{"formula": "InGaZnO4 in a low-density amorphous state at 5.24 g/cm³", "case": "Ga atom (bonded to 4 O; 2.06 Å from the defect) at an O vacancy (charge +2; the missing O was bonded to 1 In, 1 Ga and 1 Zn; nearest metals Ga at 2.1 Å, In at 2.4 Å, Zn at 2.4 Å, Zn at 2.8 Å and In at 3.2 Å)", "xc": "LAK on r2SCAN geometries", "remark": "such values missed their lab check; a learned potential made the glass", "gallium-71 quadrupolar coupling C_Q [MHz]": -18.4}